First-principles data

Compound & Space group & System & Method & Remark & Result & lab value \\
\hline
alpha-tungsten silicide & - & (110) surface plane, thickness t = 9.1 Å & DFT (PBE) & - & average nearest-neighbor distance 2.535 angstrom; film thickness (nucleus to nucleus) 6.965 angstrom; minimum interatomic distance 2.510 angstrom & - \\
CuSbPCl & P3m1 & two-dimensional (2D) nanosheet, layer number N = 1 & DFT-LDA & doubtful & ionisation energy 6.2 eV & - \\
Ge₄Si₃C & R3m & P replacing Ge (site 2 of 4), substituted fraction x = 1/16 & DFT (PBE) & - & density of states N(E) averaged over approximately E_F ± 0.4 eV 0.121 states/eV per atom & - \\
Ga₃Al₂P₅ & R3m & - & DFT (PBE) & - & volume 21 A^3/atom & - \\
Hf4C3N & Cmmm & S substituting for N, 1 in 4 & DFT (PBE) & doubtful: it includes the strain energy of another functional's geometry & ΔE_sub 2.2 eV & - \\
Zn₂SnGeN₄ & Pc & - & MACE-MPA-0+D3(BJ) (machine-learned potential) & - & formation enthalpy -0.2 eV/atom & - \\
In₄N₃Cl₃ & Cm & - & DFT (PBEsol) & - & cell length a 14.39 angstrom; lattice constant b 3.782 angstrom; c lattice constant 7.813 angstrom; D_calc 4.900 g/cm³; average nearest-neighbor distance 2.214 angstrom; lattice angle β of the conventional cell 104.5 degrees & - \\
Mg₂SnS₃ & Immm & (010) surface plane, thickness t = 5.5 Å & hybrid DFT (HSE06) & - & calculated band gap 2.8 eV & - \\
chalcopyrite copper indium ditelluride & - & (110) surface plane, thickness t = 8.9 Å & DFT (PBE) & - & electron affinity χ 4.0 eV & - \\
Cs₂Pb₂I₃ClBr₂ & Fmmm & - & DFT (PBEsol) & - & formation enthalpy -1.3 eV/atom & - \\
corundum-type indium sesquioxide & - & - & SevenNet-l3i5 (machine-learned potential) & - & bulk modulus K 151 GPa & bulk modulus 215.1 GPa (hexagonal) \\
Si₃CSn₂ & Imm2 & (010) surface plane, thickness t = 11.8 Å & AM05 & - & WF 4.2 eV & - \\
ZrGa₃ & C2/m & neutral interstitial H, 32-atom simulation cell & DFT (r2SCAN) & - & density of states N(E) averaged over approximately E_F ± 0.4 eV 0.222 states/eV per atom & - \\
iron diantimonide & Pnnm & (010) surface plane, thickness t = 16.1 Å & SevenNet-0 (machine-learned potential) & - & surface energy 0.9 J m-2 & - \\
GaAl2B3N6 & Cm & neutral Al vacancy (4-fold site), 36-atom cell, from the pure elements & DFT-LDA & doubtful: it includes the strain energy of another functional's geometry & E_form 6.2 eV & - \\
zinc-blende GaN & F-43m & Pb substituting for Ga, 1 in 27 & DFT (PBE) & - & ΔE_sub 4.3 eV & - \\
Hf₂Sn₂S₃Se₅ & Cm & two-dimensional (2D) nanosheet, 2L & r²SCAN+D3(BJ) & - & hole effective mass (harmonic mean over directions) 0.356 m0 & - \\
InGa₂Al₂Sb₅ & R3m & (112̄0) surface plane, thickness t = 4.4 Å & DFT (PBEsol) & - & average nearest-neighbor distance 2.635 angstrom; film thickness (nucleus to nucleus) 3.099 angstrom; minimum interatomic distance 2.604 angstrom & - \\
MoCrAl & I4mm & (110) surface plane, thickness t = 10.8 Å & DFT (PBEsol) & doubtful & WF 4.9 eV & - \\
zinc-blende indium mononitride & - & (110) surface plane, thickness t = 12.5 Å & TPSS & - & electron affinity χ 4.7 eV & InN (P63mc): electron affinity 5.8 eV \\
2H-aluminium nitride & - & C replacing N, doped at 1 in 24, biaxially strained by +2.4% in the (0001) plane & DFT (PBE) & doubtful: it includes the strain energy of another functional's geometry & ΔE_sub 4.5 eV & - \\
orthorhombic OsB2 & Pmmn & neutral H interstitial, 24-atom cell & DFT (r2SCAN) & - & largest displacement of a host atom 0.029 angstrom & - \\
AlBN2 & Pmn21 & - & DFT (PBE) & - & direction-averaged optical dielectric constant 4.794 & - \\
YB12 & Fm-3m & (001) surface, 3.7 Å film & PET-OMat-S (machine-learned potential) & - & surface energy 3.2 J m-2 & - \\